DFT results

| Crystal | Space group | Case | Theory | Remark | Result |
|---|---|---|---|---|---|
| Cu<sub>3</sub>InSe<sub>2</sub>Sn | R-3m | - | SG4 | - | volume 18.2 Å^3/atom |
| Cs<sub>2</sub>F<sub>5</sub>Mo | P4/mmm | (001) biaxial strain, ε = -0.75% | DFT-r2SCAN | not the ground state; without LO-TO splitting | top zone-centre optical mode 505 1/cm |
| ordered LiMg<sub>0.5</sub>Hg<sub>0.5</sub>Bi | P-4m2 | - | DFT-PBEsol | - | lowest zone-center optical phonon frequency (negative if imaginary) 20.19 1/cm |
| Ru3RhSn8 | P422 | +2% biaxial strain in the (100) plane | DFT-r2SCAN | - | volume 20.1 Å^3/atom |
| full-Heusler Pd<sub>2</sub>ScSn | - | +2% uniaxial deformation along [001] | DFT-PBEsol | - | electronic DOS in a window of about ±0.2 eV centered on the Fermi energy 0.482 states/eV per atom; Fermi velocity averaged over the Fermi surface 4.856 10⁵ m/s; Drude ħω_p (rms average over x, y and z) 4.356 eV; basal-plane Drude plasma energy ħω_p 4.273 eV; intraband plasma energy for polarisation parallel to the c axis 4.516 eV; product of resistivity and electron mean free path, averaged over directions 14.08 10⁻¹⁶ Ω m² |
| ordered ZnGa<sub>1.5</sub>Al<sub>0.5</sub>O<sub>4</sub> | R-3m | (0001) biaxial strain, ε = -1.5% | DFT-PBEsol | without LO-TO splitting | top zone-centre optical mode 718 1/cm |
| ordered In<sub>0.2</sub>Ga<sub>0.2</sub>Al<sub>0.6</sub>N | R3m | - | DFT-r2SCAN | without LO-TO splitting | top zone-centre optical mode 852 1/cm |
| PtSSe | P-3m1 | - | rVV10 | - | volume 20.5 Å^3/atom |
| AgSSeY | R3m | - | MACE-MPA-0 (machine-learned potential) | without LO-TO splitting | top zone-centre optical mode 217 1/cm |
| lead hafnium oxide (PbHfO<sub>3</sub>) | R3m | (0001) biaxial strain, ε = -0.75% | DFT-PBEsol | - | total energy per atom referenced to zero strain 1.511 meV/atom; avg. in-plane stress (+ = tension) -2.174 GPa |
| P<sub>4</sub>Si<sub>3</sub> | P6<sub>3</sub>/m | - | DFT-HSE06 | - | calculated electronic band gap 0.56 eV |
| AuCa<sub>2</sub>Ga<sub>3</sub> | Cm | -1.6% uniaxial deformation along [001] | DFT-PBEsol | without LO-TO splitting | top zone-centre optical mode 220 1/cm |
| LaPrPt<sub>4</sub>Sc<sub>2</sub>Zn<sub>2</sub> | C222 | - | DFT-r2SCAN | - | electronic DOS in a window of about ±0.4 eV centered on the Fermi energy 0.858 states/eV per atom; spin polarisation near the Fermi level 27.47 %; highest spin magnetic moment among all atomic sites 2.106 μ_B; mixing enthalpy with respect to I-4m2 LaScPt<sub>2</sub>Zn and I-4m2 PrScPt<sub>2</sub>Zn 9.984 meV/atom |
| MnCo2Pd | P4mm | at 6 GPa | PBEsol+SOC | - | net magnetization 1.83 Bohr magnetons per atom |
| CaPdGa2Sn | I4mm | on the lattice of CaPdGa2Ge | DFT-HSE06 | - | calculated electronic band gap 0.00 eV |
| AlGa<sub>2</sub>PSb<sub>2</sub> | Imm2 | - | DFT-r2SCAN | - | lowest zone-center optical phonon frequency (negative if imaginary) 62.89 1/cm |